* Ru(0001), with a quarter layer of O in hcp hollows (2×2), C atom (bonded to 2 O and C) of intact adsorbed EtCOOH, coverage 0.99 per nm²: r²SCAN on r²SCAN+rVV10 geometries Q_Bader of C (ground state) 1.56 e, final-state partial charge on C from Bader analysis, including the charge of the core hole 0.36 e, Bader electrons gained by the adsorbate upon core-hole creation (overestimates the charge transfer) 0.86
* dried a-SiO2 slab with a free OH coverage of 1.4 nm⁻² and strained Si exposed at the surface, C atom (in C6H15O3Si; bonded to 3 H and C; one of 3 alike) of reacted Si(OEt)4 (split into C6H15O3Si (on O) and C2H5O (on Si)), coverage 0.69 per nm²: r²SCAN on r²SCAN+rVV10 geometries (remark: one small patch, and a learned potential made the glass; the surface is metastable, as it has a lower form; other products may be lower) Q_Bader of C (ground state) 0.11 e, final-state partial charge on C from Bader analysis, including the charge of the core hole -1.13 e, Bader electrons gained by the adsorbate upon core-hole creation (overestimates the charge transfer) 0.06, range (max − min) of C 1s shifts over like atoms in the initial-state approximation 0.29 eV